PBEsol predicts that the monoclinic gallia(100) surface (film 11.9 angstroms in thickness) has an ionisation energy of 7.08 eV.
PBEsol predicts that AgAuCu2Al8 (C222) (remark: doubtful: the cell and its end members may not have kept one structure) has an E_mix (ref. AuCuAl4 and AgCuAl4, both Cmme) of -4.915 meV atom⁻¹.
PBE gives NaLiTa2O6 (R3) an E_f of -2.68 eV/atom.
LDA gives a freestanding sheet of Hf2SnS6 (#12) (1L) an ionisation energy of 6.74 eV.
WC predicts that the ScAlN2(11-20) surface (#156) (film 8.3 angstroms in thickness) has an ionisation energy of 4.12 eV.
PBE0@PBE gives the RbBa2PCl2(11-20) surface (#187) (film 6.7 angstroms in thickness) a calculated minimum direct band gap of 1.745 eV.
PET-MAD-S 1.6 (machine-learned potential) predicts that TaNb2V3N6 (#174) has a Debye temperature from elastic wave velocities of 732.2 K.
PBEsol gives the neutral S(i) defect in Zn4Te3S (#215) (32-atom supercell, elemental reference states) an E_f of 0.94 eV.
revPBE+D3 gives the magnesium phosphide(111) surface (#224) (film 3.5 angstroms in thickness) an ionisation energy of 3.86 eV.
PBEsol gives the I(Te) defect in α-germanium monotelluride (substitution level 1/16) a calculated width of the largest electronic gap close to E_F of 0.354 eV and a calculated energy gap between occupied and unoccupied states of 0.000 eV. Experiment gives undoped GeTe (R3m) an optical gap of 0.5 eV.
rigid-ion Morse (force field) predicts that the rock-salt manganese monoxide(001) surface (#225) (film 17.4 angstroms in thickness) (remark: not the ground state) has a surface energy per unit area of 0.96 J/m^2.
PBE gives face-centered cubic potassium metal (remark: doubtful) a length of lattice vector a of 6.658 Å, an average nearest-neighbor distance of 4.708 Å and a mean separation ⟨d⟩ between potassium and its 12 closest neighbors of 4.708 Å.